Computed values

According to PBEsol, Mo diffusion along the Σ11 (113)[1-10] symmetric tilt grain boundary in fcc Rh (remark: the same calculation in r2SCAN missed its lab check) has an energy of the substitutional Mo above the most stable state of Mo there of 0.00 eV and an energy of the pair of substitutional Mo and a vacancy on Rh sites above the most stable state of Mo there of 1.68 eV.